First-principles data

r2SCAN+rVV10 run on CsRb2KI4 (space group P2/m) finished: number of 5p electrons per cesium atom in filled states = 6.0, mean energy of the filled cesium 5p states measured from the valence band edge = -6.75 eV, number of 4p electrons per rubidium atom in filled states = 6.0, mean energy of the filled rubidium 4p states measured from the valence band edge = -9.41 eV, number of 3p electrons per potassium atom in filled states = 6.0, mean energy of the filled potassium 3p states measured from the valence band edge = -12.41 eV
r²SCAN run on Pt4Ni2Fe3 (space group No. 12) finished: number of 3d electrons per iron atom in filled states = 6.5, band center ε_3d − EF of occupied Fe states = -3.57 eV, number of 3d electrons per nickel atom in filled states = 8.8, band center ε_3d − EF of occupied Ni states = -2.01 eV, number of 5d electrons per platinum atom in filled states = 9.0, band center ε_5d − EF of occupied Pt states = -3.84 eV
r²SCAN run on MgCu8Ga3 (space group P3m1) finished: number of 3d electrons per copper atom in filled states = 9.8, band center ε_3d − EF of occupied Cu states = -3.18 eV, number of 4s electrons per gallium atom in filled states = 1.3, band center ε_4s − EF of occupied Ga states = -6.35 eV, number of 4p electrons per gallium atom in filled states = 2.7, band center ε_4p − EF of occupied Ga states = -3.75 eV
r²SCAN run on MgPdAgAl (space group F-43m) finished: number of 4d electrons per palladium atom in filled states = 9.5, band center ε_4d − EF of occupied Pd states = -3.47 eV, number of 4d electrons per silver atom in filled states = 9.8, band center ε_4d − EF of occupied Ag states = -5.87 eV, number of 3p electrons per aluminum atom in filled states = 2.8, band center ε_3p − EF of occupied Al states = -3.29 eV
r2SCAN+rVV10 run on NaAu(CN3S2)2·3H2O (space group No. 2) finished: number of 5d electrons per gold atom in filled states = 9.6, mean energy of the filled gold 5d states measured from the valence band edge = -2.81 eV, number of 2p electrons per carbon atom in filled states = 2.4, mean energy of the filled carbon 2p states measured from the valence band edge = -6.07 eV, number of 2p electrons per oxygen atom in filled states = 5.0, mean energy of the filled oxygen 2p states measured from the valence band edge = -4.83 eV
r2SCAN+rVV10 run on YK3As2S8 (space group No. 15) finished: number of 3p electrons per sulfur atom in filled states = 4.7, mean energy of the filled sulfur 3p states measured from the valence band edge = -1.94 eV
r²SCAN run on PtTi2HfN (space group No. 123) finished: number of 2p electrons per nitrogen atom in filled states = 4.1, band center ε_2p − EF of occupied N states = -5.60 eV
r²SCAN run on Ni12Ho2P7 (space group No. 174) finished: number of 5d electrons per holmium atom in filled states = 2.5, band center ε_5d − EF of occupied Ho states = -3.74 eV, number of 3d electrons per nickel atom in filled states = 8.8, band center ε_3d − EF of occupied Ni states = -2.48 eV, number of 3p electrons per phosphorus atom in filled states = 3.8, band center ε_3p − EF of occupied P states = -5.42 eV
r²SCAN run on Sn2NiLa (space group No. 63) finished: number of 5d electrons per lanthanum atom in filled states = 2.2, band center ε_5d − EF of occupied La states = -2.29 eV, number of 4f electrons per lanthanum atom in filled states = 0.2, band center ε_4f − EF of occupied La states = -1.52 eV, number of 3d electrons per nickel atom in filled states = 8.9, band center ε_3d − EF of occupied Ni states = -1.91 eV
r²SCAN run on Pt3Li4Si (space group No. 155) finished: number of 5d electrons per platinum atom in filled states = 9.2, band center ε_5d − EF of occupied Pt states = -3.36 eV, number of 3p electrons per silicon atom in filled states = 2.9, band center ε_3p − EF of occupied Si states = -4.73 eV
r²SCAN run on Sn13La5 (space group No. 71) finished: number of 5d electrons per lanthanum atom in filled states = 2.3, band center ε_5d − EF of occupied La states = -2.08 eV, number of 4f electrons per lanthanum atom in filled states = 0.1, band center ε_4f − EF of occupied La states = -1.37 eV, number of 5s electrons per tin atom in filled states = 1.4, band center ε_5s − EF of occupied Sn states = -6.97 eV
r2SCAN+U run on TcNiAcO6 (space group No. 149) finished: number of 4d electrons per technetium atom in filled states = 4.1, mean energy of the filled technetium 4d states measured from the valence band edge = -5.54 eV, number of 2p electrons per oxygen atom in filled states = 4.8, mean energy of the filled oxygen 2p states measured from the valence band edge = -3.02 eV
r²SCAN run on W2GdTlO8 (space group No. 15) finished: number of 6s electrons per thallium atom in filled states = 1.9, mean energy of the filled thallium 6s states measured from the valence band edge = -1.98 eV, number of 6p electrons per thallium atom in filled states = 0.5, mean energy of the filled thallium 6p states measured from the valence band edge = -2.97 eV, number of 5d electrons per gadolinium atom in filled states = 1.1, mean energy of the filled gadolinium 5d states measured from the valence band edge = -3.02 eV
r²SCAN run on Ga4Rh5Y2 (space group No. 69) finished: number of 4p electrons per gallium atom in filled states = 2.1, band center ε_4p − EF of occupied Ga states = -3.13 eV
r2SCAN+rVV10 run on ReCsO2F4 (space group No. 113) finished: number of 2p electrons per fluorine atom in filled states = 5.6, mean energy of the filled fluorine 2p states measured from the valence band edge = -2.24 eV
r2SCAN+rVV10 run on Sn2AcTlCl8 (space group No. 2) finished: number of 6s electrons per thallium atom in filled states = 1.9, mean energy of the filled thallium 6s states measured from the valence band edge = -3.49 eV, number of 6p electrons per thallium atom in filled states = 0.8, number of 6d electrons per actinium atom in filled states = 1.5, number of 5f electrons per actinium atom in filled states = 0.4, mean energy of the filled actinium 5f states measured from the valence band edge = -2.23 eV
r²SCAN run on Ta3YC4 (space group No. 65) finished: number of 4d electrons per yttrium atom in filled states = 2.2, number of 5d electrons per tantalum atom in filled states = 3.6, number of 2p electrons per carbon atom in filled states = 3.3, band center ε_2p − EF of occupied C states = -3.96 eV
r²SCAN run on Sc4C2PS (space group No. 187) finished: number of 3d electrons per scandium atom in filled states = 1.7, number of 2p electrons per carbon atom in filled states = 3.5, band center ε_2p − EF of occupied C states = -1.27 eV, number of 3p electrons per phosphorus atom in filled states = 3.8, band center ε_3p − EF of occupied P states = -2.23 eV, number of 3p electrons per sulfur atom in filled states = 4.8
r²SCAN run on La3Sb5O12 (space group No. 217) finished: number of 5p electrons per antimony atom in filled states = 1.6, mean energy of the filled antimony 5p states measured from the valence band edge = -3.17 eV, number of 2p electrons per oxygen atom in filled states = 4.9, mean energy of the filled oxygen 2p states measured from the valence band edge = -2.60 eV
r²SCAN run on La5Mg4In (space group P4/mmm) finished: number of 5p electrons per indium atom in filled states = 2.0, band center ε_5p − EF of occupied In states = -1.42 eV
r²SCAN run on RuMgCa2O6 (space group No. 14) finished: number of 4d electrons per ruthenium atom in filled states = 5.4, band center ε_4d − EF of occupied Ru states = -4.95 eV, number of 2p electrons per oxygen atom in filled states = 5.1, band center ε_2p − EF of occupied O states = -2.75 eV
r²SCAN run on AgCuSr6 (space group No. 163) finished: number of 3d electrons per copper atom in filled states = 9.9, band center ε_3d − EF of occupied Cu states = -3.09 eV, number of 4d electrons per silver atom in filled states = 9.9, band center ε_4d − EF of occupied Ag states = -5.30 eV
r²SCAN run on LaFe2Al8 (space group Pbam) finished: number of 5d electrons per lanthanum atom in filled states = 2.5, band center ε_5d − EF of occupied La states = -2.73 eV, number of 4f electrons per lanthanum atom in filled states = 0.2, band center ε_4f − EF of occupied La states = -1.19 eV, number of 3d electrons per iron atom in filled states = 7.1, band center ε_3d − EF of occupied Fe states = -1.99 eV
r2SCAN+rVV10 run on BaCa3Br8 (space group R-3m) finished: number of 5p electrons per barium atom in filled states = 6.0, mean energy of the filled barium 5p states measured from the valence band edge = -11.09 eV, number of 4p electrons per bromine atom in filled states = 5.7, mean energy of the filled bromine 4p states measured from the valence band edge = -1.29 eV
r²SCAN run on GaVTi2C (space group No. 123) finished: number of 4p electrons per gallium atom in filled states = 2.7, band center ε_4p − EF of occupied Ga states = -2.64 eV, number of 2p electrons per carbon atom in filled states = 3.4, band center ε_2p − EF of occupied C states = -4.09 eV
r2SCAN+rVV10 run on C13H17N3O (space group No. 9) finished: number of 2p electrons per carbon atom in filled states = 2.8, mean energy of the filled carbon 2p states measured from the valence band edge = -5.05 eV, number of 1s electrons per hydrogen atom in filled states = 0.7, mean energy of the filled hydrogen 1s states measured from the valence band edge = -5.14 eV, number of 2p electrons per oxygen atom in filled states = 4.4, mean energy of the filled oxygen 2p states measured from the valence band edge = -3.98 eV
r²SCAN run on PdCrLa2As2O2 (space group No. 115) finished: number of 2p electrons per oxygen atom in filled states = 4.7, band center ε_2p − EF of occupied O states = -4.08 eV
r²SCAN run on La3AgSiS7 (space group P63) finished: number of 3p electrons per sulfur atom in filled states = 4.7, mean energy of the filled sulfur 3p states measured from the valence band edge = -2.11 eV
r²SCAN run on AgYO2 (space group No. 62) finished: number of 4d electrons per silver atom in filled states = 9.7, mean energy of the filled silver 4d states measured from the valence band edge = -3.28 eV, number of 4d electrons per yttrium atom in filled states = 1.2, mean energy of the filled yttrium 4d states measured from the valence band edge = -3.32 eV, number of 2p electrons per oxygen atom in filled states = 5.0, mean energy of the filled oxygen 2p states measured from the valence band edge = -2.79 eV
r2SCAN+U run on CuP2TeO8 (space group No. 11) finished: number of 3d electrons per copper atom in filled states = 9.2, mean energy of the filled copper 3d states measured from the valence band edge = -2.96 eV, number of 3p electrons per phosphorus atom in filled states = 1.1, mean energy of the filled phosphorus 3p states measured from the valence band edge = -5.29 eV, number of 5s electrons per tellurium atom in filled states = 1.6, mean energy of the filled tellurium 5s states measured from the valence band edge = -8.65 eV
r²SCAN run on PbTiO3 (space group C2/c) finished: number of 6s electrons per lead atom in filled states = 1.8, mean energy of the filled lead 6s states measured from the valence band edge = -5.45 eV, number of 6p electrons per lead atom in filled states = 1.0, mean energy of the filled lead 6p states measured from the valence band edge = -2.55 eV, number of 3d electrons per titanium atom in filled states = 2.0, mean energy of the filled titanium 3d states measured from the valence band edge = -3.16 eV
r²SCAN run on GaCu3La2 (space group No. 44) finished: number of 5d electrons per lanthanum atom in filled states = 2.2, band center ε_5d − EF of occupied La states = -2.12 eV, number of 4f electrons per lanthanum atom in filled states = 0.2, band center ε_4f − EF of occupied La states = -1.63 eV, number of 3d electrons per copper atom in filled states = 9.7, band center ε_3d − EF of occupied Cu states = -3.20 eV